Computed values

InAs₀.₂₅P₀.₇₅/In₀.₃₁₂₅Al₀.₆₈₇₅As heterostructure, pseudomorphic on InP(001); HSE06 + SOC; electron barrier from the first layer into the second: 0.604 eV; hole barrier from the first layer into the second: 0.011 eV; calculated first layer's gap: 1.094 eV; calculated second layer's gap: 1.709 eV
Ge0.9375Sn0.0625/Si0.59375Ge0.40625 on Ge(001); HSE06 + SOC; electron barrier from the first layer into the second: -0.391 eV; hole barrier from the first layer into the second: 0.459 eV; calculated first layer's gap: 0.546 eV; calculated second layer's gap: 0.614 eV
Sr0.5Pb0.5TiO3/K0.5Na0.5Nb0.5Sb0.5O3 on Sr0.5Pb0.5TiO3(001); a dielectric-dependent hybrid + SOC (remark: this method failed a lab check: barrier for electrons); electron barrier from the first layer into the second: 0.826 eV
SrHf0.5Ti0.5O3/AgNbO3 on KTa0.75Nb0.25O3(001); a dielectric-dependent hybrid + SOC (remark: this method failed a lab check: barrier for electrons); electron barrier from the first layer into the second: -1.454 eV
β-Al0.25Ga1.75O3/β-Al1.25Ga0.75O3 on β-Al0.5Ga1.5O3(001); a dielectric-dependent hybrid + SOC; electron barrier from the first layer into the second: 0.960 eV; calculated first layer's gap: 5.348 eV; calculated second layer's gap: 6.495 eV
SrHfO₃/LaScO₃ heterostructure, pseudomorphic on BaSnO₃(001); a dielectric-dependent hybrid + SOC (remark: this method failed a lab check: barrier for electrons); electron barrier from the first layer into the second: 0.183 eV
Ge/AlAs₀.₆₂₅P₀.₃₇₅ heterostructure, pseudomorphic on GaAs₀.₉₃₇₅P₀.₀₆₂₅(110); HSE06 + SOC (remark: this method failed a lab check: barrier for electrons); electron barrier from the first layer into the second: -0.111 eV
CdS/MgS₀.₃₁₂₅Se₀.₆₈₇₅ heterostructure, pseudomorphic on InP(001); HSE06 + SOC; electron barrier from the first layer into the second: 1.272 eV; hole barrier from the first layer into the second: 0.290 eV; calculated first layer's gap: 2.092 eV; calculated second layer's gap: 3.653 eV
β-Al₁.₅In₀.₂₅Ga₀.₂₅O₃/β-Al₁.₂₅In₀.₂₅Ga₀.₅O₃ heterostructure, pseudomorphic on β-Ga₂O₃(010); a dielectric-dependent hybrid + SOC; electron barrier from the first layer into the second: -0.210 eV; calculated first layer's gap: 6.176 eV; calculated second layer's gap: 5.919 eV
In₀.₈₁₂₅Ga₀.₁₈₇₅As/GaAs₀.₃₁₂₅Sb₀.₆₈₇₅ heterostructure, pseudomorphic on InP₀.₉₃₇₅Sb₀.₀₆₂₅(001); HSE06 + SOC; electron barrier from the first layer into the second: 0.667 eV; hole barrier from the first layer into the second: -0.454 eV; calculated first layer's gap: 0.416 eV; calculated second layer's gap: 0.629 eV
Cd₀.₉₃₇₅Mg₀.₀₆₂₅S/In₀.₄₃₇₅Ga₀.₅₆₂₅As heterostructure, pseudomorphic on InP(110); HSE06 + SOC (remark: this method failed a lab check: barrier for electrons); electron barrier from the first layer into the second: -0.117 eV
BaSnO₃/SrZr₀.₅Ge₀.₅O₃ heterostructure, pseudomorphic on Ca₀.₅Pb₀.₅Hf₀.₂₅Sn₀.₇₅O₃(001); a dielectric-dependent hybrid + SOC (remark: this method failed a lab check: barrier for electrons); electron barrier from the first layer into the second: 3.244 eV
BaSn₀.₇₅Ti₀.₂₅O₃/SrSnO₃ heterostructure, pseudomorphic on LaInO₃(001); a dielectric-dependent hybrid + SOC (remark: this method failed a lab check: barrier for electrons); electron barrier from the first layer into the second: -0.504 eV
Al0.8125Ga0.1875N/In0.25Al0.75N on GaN(0001); HSE06 + SOC; electron barrier from the first layer into the second: -0.895 eV; calculated first layer's gap: 4.669 eV; calculated second layer's gap: 3.569 eV
GaSb/In₀.₆₂₅Ga₀.₃₇₅As heterostructure, pseudomorphic on GaSb(001); HSE06 + SOC; electron barrier from the first layer into the second: -0.842 eV; hole barrier from the first layer into the second: 0.421 eV; calculated first layer's gap: 0.589 eV; calculated second layer's gap: 0.168 eV
Al₀.₂₅Ga₀.₇₅As/AlAs₀.₈₁₂₅Sb₀.₁₈₇₅ heterostructure, pseudomorphic on GaAs(001); HSE06 + SOC; electron barrier from the first layer into the second: -0.127 eV; hole barrier from the first layer into the second: 0.039 eV; calculated first layer's gap: 1.623 eV; calculated second layer's gap: 1.535 eV
NaTaO3/KNbO3 on KNbO3(001); a dielectric-dependent hybrid + SOC (remark: this method failed a lab check: barrier for electrons); electron barrier from the first layer into the second: -0.966 eV
Hg₀.₂₅Zn₀.₇₅S₀.₀₆₂₅Te₀.₉₃₇₅/AlSb heterostructure, pseudomorphic on InAs(110); HSE06 + SOC (remark: this method failed a lab check: barrier for electrons); electron barrier from the first layer into the second: 0.383 eV
MgS/ZnS₀.₃₁₂₅Se₀.₄₃₇₅Te₀.₂₅ heterostructure, pseudomorphic on GaAs(110); HSE06 + SOC; electron barrier from the first layer into the second: -0.581 eV; hole barrier from the first layer into the second: -1.920 eV; calculated first layer's gap: 4.532 eV; calculated second layer's gap: 2.031 eV
GaAs/Al₀.₀₆₂₅Ga₀.₉₃₇₅As₀.₇₅Sb₀.₂₅ heterostructure, pseudomorphic on GaAs(110); HSE06 + SOC; electron barrier from the first layer into the second: 0.117 eV; hole barrier from the first layer into the second: -0.376 eV; calculated first layer's gap: 1.304 eV; calculated second layer's gap: 1.046 eV
Ge/Si₀.₄₆₈₇₅Ge₀.₄₀₆₂₅Sn₀.₁₂₅ heterostructure, pseudomorphic on Ge(001); HSE06 + SOC; electron barrier from the first layer into the second: -0.122 eV; hole barrier from the first layer into the second: 0.196 eV; calculated first layer's gap: 0.716 eV; calculated second layer's gap: 0.790 eV
In₀.₃₇₅Al₀.₆₂₅As/AlAs₀.₄₃₇₅Sb₀.₅₆₂₅ heterostructure, pseudomorphic on AlAs₀.₄₃₇₅Sb₀.₅₆₂₅(001); HSE06 + SOC; electron barrier from the first layer into the second: 0.277 eV; hole barrier from the first layer into the second: -0.247 eV; calculated first layer's gap: 1.486 eV; calculated second layer's gap: 1.515 eV
In₀.₄₃₇₅Al₀.₂₅Ga₀.₃₁₂₅P/Ge heterostructure, pseudomorphic on GaAs(110); HSE06 + SOC (remark: this method failed a lab check: barrier for electrons); electron barrier from the first layer into the second: -0.332 eV
InAs₀.₃₇₅Sb₀.₆₂₅/Cd₀.₀₆₂₅Mg₀.₉₃₇₅Te heterostructure, pseudomorphic on InAs₀.₃₇₅Sb₀.₆₂₅(110); HSE06 + SOC (remark: a layer has next to no gap; this method failed a lab check: barrier for electrons); electron barrier from the first layer into the second: 1.625 eV